Computed values

an adlayer of CO on Al-terminated NiAl(100), 1.0 nm² cell; RPBE//rev-vdW-DF2 (remark: not checked against measurements; at best metastable in rev-vdW-DF2; a forced packing, past saturation); mean energy of adsorption per adsorbed species at 14.1 nm⁻² (more negative = stronger binding, zero = unbound) -0.09 eV; mean energy of adsorption per adsorbed species at 16.1 nm⁻² (more negative = stronger binding, zero = unbound) 0.26 eV
reaction of HF with Ga(OH)F(H2O)–NHGa(OH)2(H2O) (model compound for GaN) that cleaves the Ga–N linkage in aqueous solution, 3 additional explicit water molecules, 1 M etchant, pathway in which the metal first binds the incoming group; ωB97M-V/SMD//B3LYP-D4 (remark: this method missed its lab check; the metal has fewer neighbors than in many solids, so may react far more easily than its film; the metal may hold too few waters; ωB97M-V's barriers on metals are below measured ones; forms with a further bridge, which can be much lower, were left out); contribution of the gas-phase electronic energy to Δ‡G at T = 25 °C 78.5 kJ mol⁻¹; solvation part of ΔG_act (continuum model, T = 25 °C) -10.9 kJ mol⁻¹; ΔZPE term of the free-energy barrier ΔG‡ at 25 °C -3.8 kJ mol⁻¹; thermal enthalpy correction to ΔG‡ (excluding ZPE) at 25 °C 0.2 kJ mol⁻¹; entropic contribution (−TΔS‡) to the Gibbs free energy of activation at 25 °C -1.3 kJ mol⁻¹
amorphous InGaZnO_x (In/Ga/Zn molar ratio 1/2/1), O atom (bonded to 1 In, 2 Ga and 1 Zn; 3.22 Å from the defect) at interstitial H (charge -1; as a hydroxyl; nearest metals Ga at 2.4 Å, Ga at 2.4 Å, In at 2.8 Å, Ga at 2.9 Å and Ga at 3.0 Å); LAK on r2SCAN geometries (remark: such values missed their lab check; a learned potential made the glass; it may ionize in a larger cell; metals trap two of the electrons, and in HSE06 such forms are almost never as stable as charge +1; includes a lasting rearrangement of the glass); NQCC C_Q for ¹⁷O 2.16 MHz
the reaction CH3CH2OH* → CH3CH2O* + H* on Mo(110) precovered with 2.7 CH2CHCH2 per nm², 1.12 nm² cell; harmonic transition-state theory on r2SCAN+rVV10//rev-vdW-DF2 (remark: the same calculation in rev-vdW-DF2 missed its lab check on clean surfaces' barriers); log10(kf/s⁻¹) at 200 °C 12.1; log10(kf/s⁻¹) at 300 °C 12.3; log10(kf/s⁻¹) at 400 °C 12.4; log10 of the site-normalized backward rate constant in s⁻¹ at unit coverages, 300 °C -3.2
wurtzite Zn0.67Mg0.33O(0001) film sandwiched between Al-terminated IrAl(001) electrodes under short-circuit conditions, 8 cation planes thick, ordered alloy with zigzag chains of the rarer cation, CsCl-type IrAl strained to fit the film, single domain, planes counted from the interface that the polarization points away from; r2SCAN+rVV10 (remark: not checked against measurements; the electrode is strained by up to 6.2%; an interface reacted); average cation Bader charge in cation layer 7 1.29 e; average cation Bader charge in cation layer 8 0.89 e
gas-phase formation of Ta(NH2)4Cl and HCl from Ta(NH2)3Cl2 and NH3 by protonolysis; ωB97X-D3(BJ); r_Ta–N (new bond in product 1) 1.99 angstrom; MBO of the newly formed Ta–N bond in product 1 1.22; first product's Hirshfeld charge on tantalum 0.73 e; length of the new hydrogen–chlorine bond in the second reaction product 1.28 angstrom; Mayer bond order (MBO) of the newly formed H–Cl bond in the second product 0.99
TiSi (space group Pnma), Mo migration by the interstitial mechanism, axes b < c < a; optB86b-vdW on r2SCAN geometries (remark: not checked against measurements); migration energy along [010] 0.73 eV; migration energy for three-dimensional diffusion 1.05 eV; solution energy at the highest saddle point, relative to bulk Mo 5.95 eV; relative energy of the true interstitial configuration, referenced to the most stable configuration with the atom on a host site 0.12 eV; diffusion barrier between interstitial sites, excluding paths that rest on a host atom's site 0.60 eV
amorphous In-Ga oxide (In:Ga = 1:1), Ga atom (bonded to 4 O; 3.83 Å from the defect) at interstitial H (charge +1; as a hydroxyl; nearest metals In at 2.4 Å, Ga at 2.4 Å, Ga at 2.5 Å, In at 2.6 Å and In at 3.8 Å); LAK on r2SCAN geometries (remark: such values missed their lab check; a learned potential made the glass); gallium-71 quadrupolar coupling C_Q 16.7 MHz
B1 MgO, Ga dopant on a Mg site neighboring a Ga dopant on a Mg site (Ga_{Mg}–Ga_{Mg}), charge +1, spin 1/2, about C2v symmetry, nucleus: O with 5 Mg at 2.08 to 2.12 Å and 1 Ga at 2.16 Å, 2.16 Å from the atom with the most spin, mean of 2 alike; HSE06 (remark: this charge is never the stable one); p contribution to the site's PAW-sphere spin magnetisation 0.050 electrons
diamond cubic Si (space group Fd-3m, #227), substitutional Sn neighboring a Cu interstitial defect (Sn_{Si}–Cu_{i}), charge 0, spin 1/2, about C2v symmetry, nucleus: Si with 3 Si at 2.34 to 2.37 Å, 1 Cu at 2.44 Å and 1 Sn at 2.59 Å, 2.44 Å from the atom with the most spin, mean of 2 alike; HSE06 (remark: probably depends on the cell's size; the isotropic part lacks core polarization); eigenvalue of A(²⁹Si) closest to zero -27.9 MHz; middle principal silicon-29 HFC value by magnitude -28.9 MHz; ²⁹Si principal hyperfine coupling constant of largest magnitude -28.9 MHz
the reaction WH2Cp2(g) + 10 O2(g) → W(s) + 10 CO2(g) + 6 H2(g); ωB97M(2) with measured sublimation enthalpies (remark: the same calculation in ωB97M-V missed its lab check); ΔH(298 K) of reaction -42.28 eV
the aqueous cleavage of the Si-N bond of Si(CH2SiH3)(OH)2-NHSiH3 (a cluster model of SiCN) by water (helped by NH3), 3 further explicit waters, etchant at 1 mol/L, associative path; ωB97M-V/C-PCM//B3LYP-D4 (remark: this method missed its lab check; the change with temperature is unreliable; ωB97M-V's Si-N barriers are far below those from measured etch rates); log10 of the pseudo-first-order Eyring rate constant per bond in s⁻¹ at 80 °C and 1 mol/L etchant -0.5
B4 ZnO, Cu dopant on a Zn site neighboring a Si dopant on a Zn site (Cu_{Zn}–Si_{Zn}), charge +1, C1 symmetry, local vibrational mode: the highest of 6, mainly a stretch of O-Si; HSE06 at r2SCAN's lattice (remark: its lab check passed, but had no case like this); harmonic wavenumber 923 cm-1
reaction Hf(HN(CH3)2)(N(CH3)2)3N* → Hf(N(CH3)2)3N* + HN(CH3)2* on Hf/N-terminated HfN(100); rev-vdW-DF2 (remark: this method missed its lab check; only an estimate, as no saddle converged); Ea from the adsorbed reactant 0.97 eV
Zn4SeS3 (space group P-43m, #215), Cr interstitial defect (Cr_{i}), alloy with ordered site occupancies; r2SCAN with HSE06 band edges (remark: a lower state may be missing); lowest thermodynamically stable charge state 0.00 e
cubic rocksalt (B1) ZnO with sodium and aluminum substituting 8.33% and 8.33% of the cations, respectively, cell and ions relaxed to zero stress, single Zn40Na4Al4O48 SQS cell; r2SCAN (remark: not checked against measurements); unit-cell parameter a 4.263 angstrom
interstitial O near the interface of amorphous ZrO2 on amorphous Al2O3, 4.3 Å into the amorphous ZrO2 from interface 1, bonded to 1 O + 2 Zr at charge +2, bonded to 3 Zr at charge -2; r2SCAN (remark: one site in one model; a metastable level in HSE06; the same calculation in HSE06 missed its lab check); Fermi level above the amorphous ZrO2 VBM at which charge states 0 and -1 have equal formation energy 1.59 eV
near-interface V_W in a-Al2O3/1L WSe2, 3.2 Å into monolayer WSe2 from interface 2, site bonded to 6 Se; TASK (remark: one site in one model; one charge is only metastable; includes a wider rearrangement of the stack; the carrier is trapped on other atoms nearby; not converged with the cell's size; a broken-symmetry spin state; the same calculation in HSE06 missed its lab check); Et − EV (-3/-4, ML WSe2) 2.09 eV
tetragonal SrTiO3 (space group I4/mcm, #140), Ag dopant on a Ti site (Ag_{Ti}), spin magnetic moments of 2 and 1 μB in charge states -1 and -2, respectively; HSE06 (remark: depends on the cell's size; may include a distortion of the host itself); charge-state transition level (2−/1−) referenced to the VBM 1.52 eV; charge-state transition level (2−/1−) under the CBM 1.83 eV
polar orthorhombic (Pca21) Hf0.5Zr0.5O2 with Sc on 6.25% of the cation sites and H on 3.12% of the anion sites, zero stress, single Hf15Zr15Sc2O62H2 SQS, homogeneous polarization switching via Pbcm, O ions crossing the cation planes; r2SCAN+rVV10 (remark: not checked against measurements); energy barrier to polarisation reversal, ΔEb 140.6 meV per formula unit; energy of the switched state referenced to the as-built state, dopants staying on the same sites 1.5 meV per formula unit; spontaneous polarization Ps (half the switched charge along c) 66.1 μC/cm2
wurtzite GaN, B dopant on a Ga site neighboring a Ca dopant on a Ga site (B_{Ga}–Ca_{Ga}), charge 0, spin 1/2, about Cs symmetry, nucleus: Ca with 4 N at 2.22 to 2.29 Å, part of the defect, 3.14 Å from the atom with the most spin; HSE06; quadrupole coupling constant e²qQ/h of ⁴³Ca -1.75 MHz; quadrupolar asymmetry parameter ηQ 0.38; Voronoi spin population of the atom 0.000 electrons
Mg on Ga's site with added H near the interface of Al2O3 on Al0.25Ga0.75N(0001), at a depth of 3.5 Å in Al0.25Ga0.75N, measured from interface 1 between its Ga face (0001) and Al2O3; HSE06 (remark: one site in one model; its depth differs with its charge; not checked against measurements); H binding energy at fixed charge state q = 0 (free-atom reference, positive = bound) 3.90 eV; hydrogen binding energy referenced to the free atom (Fermi energy at the Al0.25Ga0.75N valence-band maximum, positive if favourable) 3.65 eV; binding energy relative to an isolated H atom with the Fermi level at midgap of Al0.25Ga0.75N (positive = bound) 2.60 eV; H removal energy referenced to the free atom at EF = Ev + Eg of Al0.25Ga0.75N (positive if bound) 0.74 eV
gaseous LaCl2(OiPr), name: dichloro(isopropoxo)lanthanum; G0W0@ωB97X-D3(BJ)//ωB97X-D3(BJ) (remark: not checked against measurements); binding energy of occupied level 19, counted from the highest, with levels of like energy grouped 26.9 eV; binding energy of occupied level 20, counted from the highest, with levels of like energy grouped 30.5 eV
SiH(NMe2)3 adsorbed on fluorinated rutile SnO2(110), with 4.7 terminal F and 4.7 bridging F per nm², coverage 0.78 per nm², intact; rev-vdW-DF2//r2SCAN+rVV10 (remark: not checked against measurements; the gap nearly closes, so it's sensitive to the cell and method; depends on the slab's thickness; at best metastable, as a reacted form is lower in r2SCAN+rVV10); adsorption energy (negative if bound) -1.73 eV
the reaction SiHCl3* → SiHCl2* + Cl* on Si-terminated tetragonal MoSi2(112) precovered with 4.0 PF3 per nm², 1.24 nm² cell; rev-vdW-DF2 (remark: this method missed its lab check on clean surfaces' barriers; an adsorbed state may be short-lived; the layer has a lower arrangement that the search missed; the search may have missed a lower arrangement of the layer; only an estimate, as no saddle converged); Ea from the adsorbed reactant 0.69 eV
O vacancy with added S near the amorphous HfO2/amorphous In2O3 interface, 2.4 Å from interface 1 on the amorphous In2O3 side; HISS (remark: one site in one model; a metastable level in HSE06; includes a wider rearrangement of the stack; its depth differs with its charge; the same calculation in HSE06 missed its lab check); Fermi level above the amorphous In2O3 VBM at which charge states +1 and 0 have equal formation energy 1.33 eV
gas-phase ligand exchange Ti(CH3)2Cp2 + AlCl3 → Ti(CH3)Cp2Cl + Al(CH3)Cl2; transition-state theory with Eckart tunneling on ωB97M-V//ωB97X-D3(BJ) (remark: not checked against measurements; overstated, as the saddle lies below the reactants); log10 P_rxn (per collision, T = 100 °C, high-pressure limit) 0.0; log10 P_rxn (per collision, T = 200 °C, high-pressure limit) -0.4; log10 P_rxn (per collision, T = 300 °C, high-pressure limit) -1.3; log10 P_rxn (per collision, T = 400 °C, high-pressure limit) -2.1
amorphous In-Ga-Zn oxide (In:Ga:Zn = 2:1:1), Zn atom (bonded to 4 O at 1.94 to 2.11 Å), defect-free, quenched sample 8; LAK on r2SCAN geometries (remark: such values missed their lab check; a learned potential made the glass); ⁶⁷Zn quadrupole coupling constant (C_Q) 21.8 MHz
hexagonal La2O3 (space group P-3m1, #164), F dopant on an O site neighboring a Si dopant on a La site (F_{O}–Si_{La}), O site (4 × La, 2.37–2.45 Å), q = 0; r2SCAN (remark: such values missed their lab check); initial-state O 1s core-level binding-energy shift relative to the perfect crystal, averaged over 2 atoms 2.3 Å from the defect center 0.45 eV; initial-state O 1s core-level binding-energy shift relative to the perfect crystal, averaged over 2 atoms 3.0 Å from the defect center -0.30 eV; O 1s XPS binding energy shift from the pristine host (initial-state approximation, one atom 3.3 Å away from the defect center) -0.27 eV; O 1s XPS binding energy shift from the pristine host (initial-state approximation, one atom 3.5 Å away from the defect center) 0.69 eV; initial-state O 1s core-level binding-energy shift relative to the perfect crystal, averaged over 2 atoms 4.0 Å from the defect center 0.01 eV; O 1s XPS binding energy shift from the pristine host (initial-state approximation, one atom 4.1 Å away from the defect center) 0.08 eV
amorphous InGaZnO_x (In/Ga/Zn molar ratio 1/3/2), Ga atom (bonded to 5 O; 3.01 Å from the defect) at an O vacancy (charge +2; the missing O was bonded to 3 Ga and 1 Zn; nearest metals Ga at 2.1 Å, Ga at 2.3 Å, Ga at 2.3 Å, Zn at 2.4 Å and Ga at 3.0 Å); HSE06 on r2SCAN geometries (remark: such values missed their lab check; a learned potential made the glass); gallium-71 quadrupolar coupling C_Q -21.5 MHz
pristine Ru(0001), surface Ru atom (bonded to 9 Ru, and to C of the adsorbate; level with the adsorbate-free surface's top heavy atom) beside the adsorbed product of the step Ru(EtCp)2 → Ru(EtCp)* + EtCp*, surface concentration Γ = 0.99 nm⁻²; PBEsol ΔSCF on r2SCAN+rVV10 geometries (remark: its lab check passed, but had no case like this; the product may have lower forms); Ru 3d5/2 binding energy (referenced to the Fermi level, calibrated to one measured line) 279.75 eV; binding energy offset of the ruthenium 3d5/2 photoemission peak from the substrate's own peak -0.25 eV
*MoF6 → *MoF5 + *F on Mo5Si3(110) (Si-terminated); optB88-vdW//rev-vdW-DF2 (remark: the same calculation in rev-vdW-DF2 missed its lab check; the saddle is mainly another motion than the bond's breaking; further bonds break past the saddle); Ea from the adsorbed reactant 0.46 eV; transition-state energy referenced to the vapour-phase reactant -1.29 eV